Computed values

We ran PBEsol on wurtzite AlN with Mg on 25% of the cation sites and Zr on 25% of the cation sites, with the dopants confined to every second basal plane (stress-free, Al24Mg12Zr12N48 cell) and found that its ε_11^S (static, ⊥ c) is 11.17 and its ε_∥(0) for E ∥ c at fixed strain is 13.69.

When wurtzite-structure GaN containing 4.17 at.% calcium and 4.17 at.% germanium relative to total cations (stress-free, Ga44Ca2Ge2N48 SQS supercell, one configuration) is calculated with r²SCAN (remark: not checked against measurements), the ε_11^S (static, ⊥ c) is 9.82 and the ε_∥(0) for E ∥ c at fixed strain is 10.83.

We ran LDA on wz-ZnO with Zr and compensating vacancies on 4.17% and 4.17% of the cation lattice sites, respectively (stress-free, Zn44Zr2O48 SQS supercell, one configuration) (remark: not checked against measurements) and found that its ε_11^S (static, ⊥ c) is 9.61 and its ε_∥(0) for E ∥ c at fixed strain is 11.25.

We ran r2SCAN+rVV10 on wurtzite-structure ZnO containing 16.7 at.% lithium and 16.7 at.% gallium relative to total cations (stress-free, Zn32Li8Ga8O48 SQS supercell, one configuration) (remark: not checked against measurements) and found that its ε_11^S (static, ⊥ c) is 8.78 and its ε_∥(0) for E ∥ c at fixed strain is 9.48.